| Compound | System | Theory | Remark | Transition level above valence band of amorphous InGaZn4O7 (+1/0) [eV] |
|---|---|---|---|---|
| an O vacancy near the interface of amorphous HfO2 on amorphous InGaZn4O7 | 3.1 Å into the amorphous HfO2 from interface 2, at a site bonded to 3 Hf + 1 Zn | HISS | one site in one model; one charge is only metastable; the same calculation in HSE06 missed its lab check | 4.23 |
| an O vacancy near the interface of amorphous Al2O3 on amorphous InGaZn4O7 | 0.7 Å into the amorphous Al2O3 from interface 1 | hybrid DFT (HSE06) | one site in one model; one charge is only metastable; includes a wider rearrangement of the stack; this method missed its lab check | 2.48 |